r2SCAN+rVV10 run on Rh₄CoNi₅(100) slab (C2/m), d_slab = 6.4 Å finished: net spin moment = 1.15 μB per atom
DFT-PBEsol run on MnNi5 (Cmmm) finished: net spin moment = 0.99 μB per atom
OFR2 run on FePt₃ (I4/mmm) finished: net spin moment = 0.98 μB per atom [observed: FePt3 (disordered, Fm-3m): saturation moment per atom = 1 μB (disordered by plastic deformation, 24.9 at.% Fe)]
N12 run on GdF₃(010) slab (Pnma), d_slab = 10.4 Å finished: net spin moment = 1.75 μB per atom
DFT-PBEsol run on MnNi₃Ga(110) slab (C2/c), d_slab = 7.8 Å finished: net spin moment = 0.78 μB per atom
HISS run on Hf₂Zr₂VN₅ (C2/m) finished: net spin moment = 0.19 μB per atom
optPBE-vdW run on FeRhCoGa (F-43m) finished: net spin moment = 1.20 μB per atom
DFT-r2SCAN run on CoCu₂(001) slab (P2/m), d_slab = 6.2 Å finished: net spin moment = 0.58 μB per atom
HSE03 run on MnZn₂N₃(100) slab (Cmc2₁), d_slab = 9.4 Å (remark: not the ground state) finished: net spin moment = 0.33 μB per atom
HISS run on Zr₂Fe₃Si(101̄0) slab (P6₃/mmc), d_slab = 12.8 Å finished: net spin moment = 1.02 μB per atom
PBEsol+SOC run on RuCoNi₂(112̄0) slab (R3̄m), d_slab = 7.6 Å finished: net spin moment = 0.71 μB per atom
BEEF-vdW run on Ni₈In(110) slab (I4/mmm), d_slab = 10.7 Å finished: net spin moment = 0.39 μB per atom
DFT-PBEsol run on CrAl3 (P63/mmc), (0001) surface, 4.5 Å film finished: net spin moment = 0.50 μB per atom
DFT-r2SCAN run on MnFe₅Ni₄ (Pmmm) finished: net spin moment = 2.06 μB per atom
DFT-r2SCAN run on Mo₂VO₆(001) slab (P4₂/mnm), d_slab = 16.6 Å (remark: doubtful: the cell's symmetry or starting geometry may have kept it from a lower structure) finished: net spin moment = 0.14 μB per atom
DFT-r2SCAN run on CrSi (P4/nmm), (100) surface, 10.5 Å film (remark: doubtful) finished: net spin moment = 0.36 μB per atom